Calculated properties

Compound  Symmetry  Case  Functional  Remark  Surface energy σ [J m-2]
Ag2Pd  I4/mmm, no. 139  (001) slab, film thickness 5.9 Å  SCAN+rVV10  -  1.3
Ba2CdSb2  Cmc21, no. 36  (100) slab, film thickness 4.9 Å  MACE-MPA-0 (machine-learned potential)  -  0.5
MoPt3  Pmmm, no. 47  (110) slab, film thickness 6.8 Å  DFT (PBEsol)  -  2.1
Ag8MgSn2  C2/m, no. 12  (100) slab, film thickness 14.6 Å  DFT (r2SCAN)  -  0.7
AgInSe2  Pna21  (100) surface, 11.0 Å film  rMS-RPBEl  doubtful: it includes the strain energy of another functional's geometry  0.2
ordered Mg0.4Cd0.4Hg0.2Te  Imm2, no. 44  (100) slab, film thickness 6.9 Å  DFT (r2SCAN)  -  0.3
MnSn2Y6  P-62m, no. 189  (10-10) slab, film thickness 14.0 Å  MACE-MPA-0 (machine-learned potential)  -  0.9
Si4TaW  P4/mmm, no. 123  (110) slab, film thickness 9.1 Å  r2SCAN+SOC  -  2.4
stannite CuInS4Zn2  -  (100) slab, film thickness 10.8 Å  HISS  doubtful: it includes the strain energy of another functional's geometry  1.1
Al6Cu3Sr2  P-62m, no. 189  (10-10) slab, film thickness 6.7 Å  PET-MAD-S 1.6 (machine-learned potential)  -  1.0
D019 SnTi3  P63/mmc, no. 194  (10-11) slab, film thickness 3.4 Å  SevenNet-l3i5 (machine-learned potential)  -  1.4
BaSb2Th  R-3m, no. 166  (11-20) slab, film thickness 11.5 Å  MACE-MPA-0 (machine-learned potential)  -  0.8
Ba2InPt2  C2/c, no. 15  (100) slab, film thickness 10.1 Å  HISS  doubtful: it includes the strain energy of another functional's geometry  0.6
CLa3Sb  P63/mmc, no. 194  (10-10) slab, film thickness 12.1 Å  DFT (PBEsol)  -  0.7
BiMg5  P-62m, no. 189  (10-10) slab, film thickness 9.6 Å  DFT (r2SCAN)  -  0.7
MnTa  Pm-3m, no. 221  (110) slab, film thickness 12.8 Å  DFT (PBEsol)  -  3.2
RhPd3  I4/mmm  (100) surface, 3.9 Å film  PET-OMat-S (machine-learned potential)  -  1.7
IrPtW2  P4/mmm, no. 123  (110) slab, film thickness 5.8 Å  hybrid DFT (HSE06)  doubtful: it includes the strain energy of another functional's geometry  3.5
BaMgAu2Zn  I-4m2  (100) surface, 4.3 Å film  DFT (r2SCAN)  -  0.7
AlP3Si  Pnma, no. 62  (001) slab, film thickness 6.1 Å  revTPSS  doubtful: it includes the strain energy of another functional's geometry  0.4
Hf6In2N  P-3m1, no. 164  (0001) slab, film thickness 20.4 Å  DFT (PBEsol)  -  1.9
CaCuY2  P4/mmm, no. 123  (110) slab, film thickness 9.9 Å  HSEsol+SOC  doubtful: it includes the strain energy of another functional's geometry  0.9
HfIn2O5  Cmcm, no. 63  (001) slab, film thickness 16.1 Å  DFT (PBEsol)  -  1.1
BaO6PtRu  P312, no. 149  (11-20) slab, film thickness 10.5 Å  DFT (PBEsol)  -  0.9
layered antiperovskite I2Na4O  -  (100) slab, film thickness 6.9 Å  hybrid DFT (HSE06)  -  0.3
IrLi2Si3  P63/mmc, no. 194  (10-10) slab, film thickness 4.3 Å  DFT (r2SCAN)  -  1.0
ReB2-type WB2  P63/mmc  (10-10) surface, 7.6 Å film  DFT (LDA)  doubtful: it includes the strain energy of another functional's geometry  3.5
AuBi  Fm-3m, no. 225  (110) slab, film thickness 14.4 Å  hybrid DFT (HSE06)  doubtful: it includes the strain energy of another functional's geometry  0.5
GeNiV  Pnma, no. 62  (001) slab, film thickness 14.0 Å  hybrid DFT (HSE06)  doubtful: it includes the strain energy of another functional's geometry  2.2
Cu3Pd8  C2/m, no. 12  (100) slab, film thickness 8.3 Å  DFT (PBEsol)  -  2.0
Cu2HfSe3  C2/m  (110) surface, 11.2 Å film  r2SCAN+SOC  doubtful: it includes the strain energy of another functional's geometry  0.6
YbAl2Ge2  P-3m1  (0001) surface, 13.5 Å film  r2SCAN+SOC  -  0.9